DFT results

With DFT (PBEsol), we obtain for a neutral carbon vacancy (site 2 of 3) in monoclinic C₈Ta₅Ti₃ (C2/m, monoclinic) (32-atom supercell) an average DOS within approximately ±0.4 eV of the Fermi level of 0.301 states/eV per atom. Calculations on a neutral tantalum vacancy (site 1 of 2) in orthorhombic NbTa₃W₄ (Pmmm, orthorhombic) (32-atom supercell) with r2SCAN meta-GGA yield an average DOS within approximately ±0.4 eV of the Fermi level of 0.766 states/eV per atom. Calculations on rhombohedral GaLa₂Y₂Zn₃ (R3m, rhombohedral) with r2SCAN-L yield an average DOS within approximately ±0.4 eV of the Fermi level of 0.895 states/eV per atom. With DFT (PBEsol), we obtain for a neutral tin self-interstitial in tetragonal AuSb₄Sn₅ (I4/mmm, tetragonal) (30-atom supercell) an average DOS within approximately ±0.4 eV of the Fermi level of 0.478 states/eV per atom.